Compound & System & Theory & Remark & Common logarithm of the rate in s⁻¹ per empty site for crossing the barrier from the gas at 1 Torr and 250 °C & Common logarithm of the rate in s⁻¹ per empty site for crossing the barrier from the gas at 1 Torr and 600 °C & log10 of the elementary-step rate constant in s⁻¹ from the adsorbed state at T = 25 °C & log10 of the elementary-step rate constant in s⁻¹ from the adsorbed state at T = 250 °C & log10 of the elementary-step rate constant in s⁻¹ from the adsorbed state at T = 600 °C \\
\hline
a-SiO₂ with a free-OH surface coverage of 1.4 groups/nm² & etch step (*O)Si(OH)3 + H2O(g) → *OH + Si(OH)4(g) (H2O breaking the last Si-O back bond; once the site has reacted with 2 H2O), at the Si atom initially coordinated to four O atoms at 1.61, 1.63, 1.63 and 1.63 Å, breaking the 1.63 Å bond, 1.45 nm² supercell & transition-state theory on r2SCAN+rVV10 & this method missed its lab check on barriers; one patch of a glass that a learned potential made; one site of one small amorphous model; the products lie above the transition state; the reference surface relaxed to a lower form; the surface is metastable, as it has a lower form & -6.3 & -3.1 & -12.3 & -2.0 & 3.5 \\